Calculated properties

CdCN2 (space group R-3m) by DFT-HSE06 → theoretical direct band gap 3.70 eV, theoretical Eg^SOC 3.62 eV
Au₂InBi (space group Pmmn) by DFT-r2SCAN → plasma frequency ωp 5.74 eV, root-mean-square Fermi velocity 9.36 ×10⁵ m/s, ρ0λ product 14.7 ×10⁻¹⁶ Ω m², lowest plasma frequency ωp 5.41 eV, max. plasma freq. 6.13 eV, resistivity–mean free path product along the best axis 13.4 ×10⁻¹⁶ Ω m²
MgAl₂Si₂ (space group P3̄m1) by DFT-r2SCAN → reflectivity at 450 nm 60 %, reflectivity at 550 nm 54 %, reflectivity at 633 nm 49 %, reflectivity at 650 nm 48 %
C16H20MnN6O8 (space group P-1) by r2SCAN+rVV10 → mean Bader basin volume V_Bader of Mn 10.6 Å3, mean Bader basin volume V_Bader of C 8.0 Å3, mean Bader basin volume V_Bader of O 17.0 Å3, mean Bader basin volume V_Bader of N 13.1 Å3, mean Bader basin volume V_Bader of H 4.0 Å3
LiAc₂NpS₅ (space group Cmc2₁) by DFT-r2SCAN → volume per atom 24.6 Å3/atom
Cu2TeS3 (space group Cc) by DFT-r2SCAN → principal component of the electric field gradient at the tellurium site -30.6 ×10²¹ V/m², EFG asymmetry parameter η at the Te site 0.19
iridium diselenide (space group P1̄) by r2SCAN+rVV10 shifted to the HSE06 gap → direct absorption onset at α = 10 μm⁻¹ 1.68 eV, optical absorption coefficient for vertical transitions at a wavelength of 589 nm 21 per μm
RbCrI₃ (space group C2/c) by DFT-HSE06 → theoretical band gap Eg 2.34 eV